DFT results

Formula & Symmetry & Case & Functional & Remark & Substitution energy [eV] \\
\hline
Hf$_9$In$_2$Ti & P4/mmm & hafnium-site zirconium (site 2 of 4), 1 of 18 replaced & r²SCAN & - & -0.13 \\
ilmenite-type magnesium metasilicate & - & silicon-site iridium, 1 of 14 replaced & HSE06 & doubtful: it includes the strain energy of another functional's geometry & 7.46 \\
Ge$_2$Si$_7$Sn$_3$ & P3m1 & tin-site gallium (site 3 of 3), 1 of 9 replaced & r²SCAN & doubtful & -0.20 \\
Ru$_4$ScSn$_3$ & I4/mmm & tin-site arsenic (site 2 of 2), 1 of 12 replaced & PBEsol & doubtful & 0.39 \\